Simulation summary

Crystal & Symmetry & Case & Method & Remark & Result \\
\hline
BaLaMnN4 & P21/m, No. 11 & - & r²SCAN & - & elastic constant C44 26.7 GPa; elastic constant C55 29.2 GPa; elastic constant C66 22.3 GPa; elastic constant C15 -21.7 GPa; elastic constant C25 1.4 GPa; elastic constant C35 -8.9 GPa \\
BaAuIn2Al & I4mm & - & r²SCAN & metallic, and in good metals electrons carry most of the heat & K/G 1.89; longitudinal wave speed c_L 3.58 km/s; transverse sound velocity 1.99 km/s; average sound velocity 2.22 km/s; Debye temperature T_D 223 K; minimum phonon thermal conductivity 0.48 W m⁻¹ K⁻¹ \\
Hf2SbSc & Cmcm, No. 63 & 121Sb Mössbauer spectroscopy & r²SCAN & - & δ(Sb) relative to InSb 2.09 mm/s; e²qQ for Sb 0.28 mm/s; V_zz at the Sb nucleus -0.65 ×10²¹ V/m²; η of the EFG at Sb 0.00 \\
FeO3Tl & Pnma, No. 62 & - & r2SCAN+U & - & shortest Fe–O bond length 2.01 Å; shortest Tl–O bond length 2.23 Å \\